First-principles data

With PBEsol, we obtain for the (110) face of Al3Co2Ru in P4/mmm (film thickness 6.1 Å) an average nearest-neighbor distance of 2.448 angstrom, a separation of the film's two opposite outermost atomic planes of 4.159 angstrom and a minimum distance between any two atoms of 2.365 angstrom.
With r²SCAN, we obtain for the (100) surface of TaNb2Ru5 in Pbam (5.4 Å film) an average nearest-neighbor distance of 2.528 angstrom, a separation of the film's two opposite outermost atomic planes of 4.267 angstrom and a minimum distance between any two atoms of 2.433 angstrom.
Calculations on the (100) surface of MgCdSSe in Pmn21 (10.4 Å film) with HSE06 yield an average nearest-neighbor distance of 2.475 angstrom, a separation of the film's two opposite outermost atomic planes of 8.964 angstrom and a minimum distance between any two atoms of 2.362 angstrom.
Calculations on the (010) face of AlBaCu2 in Pmmn (film thickness 3.5 Å) with r²SCAN yield an average nearest-neighbor distance of 2.590 angstrom, a separation of the film's two opposite outermost atomic planes of 2.329 angstrom and a minimum distance between any two atoms of 2.329 angstrom.
With r²SCAN, we obtain for the (11-20) face of Al2Ga3N3P2 in R3m (film thickness 5.1 Å) an average nearest-neighbor distance of 1.961 angstrom, a separation of the film's two opposite outermost atomic planes of 4.373 angstrom and a minimum distance between any two atoms of 1.807 angstrom.
Calculations on the (11-20) surface of InMnVF6 in P312 (8.2 Å film) with r²SCAN yield an average nearest-neighbor distance of 1.982 angstrom, a separation of the film's two opposite outermost atomic planes of 7.429 angstrom and a minimum distance between any two atoms of 1.839 angstrom.
With HSE06, we obtain for the (110) surface of TlCuZrSe3 in Cmcm (11.0 Å film) an average nearest-neighbor distance of 2.561 angstrom, a separation of the film's two opposite outermost atomic planes of 10.27 angstrom and a minimum distance between any two atoms of 2.329 angstrom.
With r²SCAN, we obtain for the (10-10) face of GaO3V in P63/mmc (film thickness 5.5 Å) an average nearest-neighbor distance of 1.848 angstrom, a separation of the film's two opposite outermost atomic planes of 4.307 angstrom and a minimum distance between any two atoms of 1.781 angstrom.
With r²SCAN, we obtain for the (110) face of Ga2Rh3V in P4/mmm (film thickness 8.0 Å) an average nearest-neighbor distance of 2.534 angstrom, a separation of the film's two opposite outermost atomic planes of 6.570 angstrom and a minimum distance between any two atoms of 2.434 angstrom.
With r²SCAN, we obtain for the (010) face of AgCaGe2 in P21/m (film thickness 4.2 Å) an average nearest-neighbor distance of 2.628 angstrom, a separation of the film's two opposite outermost atomic planes of 2.360 angstrom and a minimum distance between any two atoms of 2.426 angstrom.
With r²SCAN, we obtain for the (001) surface of LaScIn in P4/nmm (7.8 Å film) an average nearest-neighbor distance of 3.192 angstrom, a separation of the film's two opposite outermost atomic planes of 5.169 angstrom and a minimum distance between any two atoms of 3.037 angstrom.
Calculations on the (100) face of RuTa5 in C2/m (film thickness 9.7 Å) with r²SCAN yield an average nearest-neighbor distance of 2.705 angstrom, a separation of the film's two opposite outermost atomic planes of 7.832 angstrom and a minimum distance between any two atoms of 2.624 angstrom.
With PBEsol, we obtain for a (001)-cut slab of GeTi (≈9 Å thick, Ti → Si substitution at the outermost Ti sites) an average nearest-neighbor distance of 2.556 angstrom, a vertical distance between the top and bottom atoms of 8.266 angstrom and a nearest-neighbour distance from a substitution site to the rest of the slab of 2.536 angstrom.
With PBEsol, we obtain for the (11-20) face of Co2NiPd2 in R3m (film thickness 6.5 Å) an average nearest-neighbor distance of 2.407 angstrom, a separation of the film's two opposite outermost atomic planes of 5.450 angstrom and a minimum distance between any two atoms of 2.281 angstrom.
Calculations on the (110) surface of BaCd in Pm-3m (8.8 Å film) with r²SCAN yield an average nearest-neighbor distance of 3.579 angstrom, a separation of the film's two opposite outermost atomic planes of 6.012 angstrom and a minimum distance between any two atoms of 3.490 angstrom.
Calculations on the (11-20) face of CoFeMnNi in P3m1 (film thickness 4.9 Å) with PBEsol (remark: doubtful: the cells may differ in a second way, such as a distortion that only some of them made, so their differences needn't come from the stated change) yield an average nearest-neighbor distance of 2.334 angstrom and a separation of the film's two opposite outermost atomic planes of 4.303 angstrom.